Calculated properties

a freestanding Hf0.5Zr0.5O2 membrane with (010) faces and 6 cation layers, derived from the monoclinic P21/c polymorph (planes occupied alternately by Hf and Zr, each termination modified by 1 × (2 N instead of 3 O) in a 27 Å² cell) was studied in r²SCAN on r²SCAN+rVV10 geometries (remark: not checked against measurements), where its absolute value of the vacuum-level discontinuity across the film equals 0.09 eV.

Within r²SCAN+rVV10, a free-standing (101) slab of tetragonal (P42/nmc) HfO2 with 8 cation layers (H2O adsorbed on both surfaces at 4 per 45 Å² each, indexed to lattice parameters 3.6, 3.6 and 5.2 Å) (remark: not checked against measurements; it may have no barrier to the lower form; sensitive to the arrangement of H; only metastable) is found to have an absolute value of the vacuum-level discontinuity across the film of 0.00 eV and an ionization potential change ΔI compared with the bare slab (bulk valence band top to vacuum level, both faces averaged) of -1.95 eV.

Within r²SCAN on r²SCAN+rVV10 geometries, a freestanding (001)-oriented film of GeO2 in the α-PbO2 structure (Pbcn, 6 cation layers thick) (4.3 × 5.3 × 4.8 Å cell setting, 2×1 lateral supercell, uptake of 5 H2O per 46 Å² of each surface) (remark: not checked against measurements; some molecules are loosely bound and turn easily; sensitive to the arrangement of H) is found to have an absolute value of the vacuum-level discontinuity across the film of 0.00 eV.

an unsupported (01-11)-oriented slab of 6 cation layers from the P-3m1 hexagonal polymorph of La2O3 (3.9 × 3.9 × 6.1 Å cell setting, 2×1 lateral supercell, uptake of 3 NH3 per 55 Å² of each surface) was studied in r²SCAN on r²SCAN+rVV10 geometries (remark: not checked against measurements; some molecules are loosely bound and turn easily; sensitive to the arrangement of H), where its absolute value of the vacuum-level discontinuity across the film equals 0.00 eV.

Within LDA on r²SCAN+rVV10 geometries, a freestanding ZrO2 membrane with (100) faces and 6 cation layers, derived from the centrosymmetric Pbcn polymorph (HF adsorbed on both surfaces at 1 per 29 Å² each, indexed to lattice parameters 5.0, 5.6 and 5.2 Å) (remark: not checked against measurements; the Pbcn crystal isn't quite a minimum; sensitive to the arrangement of H) is found to have an absolute value of the vacuum-level discontinuity across the film of 0.00 eV.

Within HSE06 on r²SCAN+rVV10 geometries, a substrate-free cubic CeO2 film (Fm-3m fluorite phase, (100) orientation, 6 cation layers) (HCl adsorbed on both faces, 1 per 29 Å² on each) (remark: not checked against measurements; sensitive to the arrangement of H) is found to have an absolute value of the vacuum-level discontinuity across the film of 0.00 eV and an ionization potential change ΔI compared with the bare slab (bulk valence band top to vacuum level, both faces averaged) of 0.66 eV.

Within PBEsol on r²SCAN+rVV10 geometries, a free-standing (110) slab of zinc blende (F-43m) ZnO, 10 cation layers thick (4.5 × 4.5 × 4.5 Å cell setting, 2×2 lateral supercell, uptake of 3 HF per 58 Å² of each surface) (remark: not checked against measurements; sensitive to the arrangement of H) is found to have an absolute value of the vacuum-level discontinuity across the film of 0.00 eV.